Computed values

Calculations on Au5In (C2/m) with r²SCAN yield an incompressibility of 136 GPa. Calculations on Sc3Ru2RhGa3 (P-62m) with r²SCAN yield an incompressibility of 135 GPa. Calculations on Sr2FeCrAsO3 (P4/nmm) with r²SCAN yield an incompressibility of 97 GPa. With r²SCAN, we obtain for Cu2ZnSiTe2Se2 (C2) an incompressibility of 63 GPa.